Simulation summary

molybdenum silicide Mo3Si [Pm-3n], Cu replacing Si (Cu_Si) / r²SCAN + defect scattering theory (remark: not checked against measurements) / residual resistivity in the dilute limit 5.31 μΩ cm per at.%